Within SevenNet-l3i5 (machine-learned potential), NaCl-type yttrium monocarbide is found to have a ΔHf of -0.05 eV atom⁻¹.

Within LDA, Sr2NiO2Br2 (space group I4/mmm) (spins ferromagnetic) (remark: doubtful: it includes the strain energy of another functional's geometry) is found to have a ΔHf of -2.47 eV atom⁻¹.